When Cs2InBi intermetallic (P41, no. 76) is calculated with r2SCAN meta-GGA, the V/N is 49.2 Å^3/atom.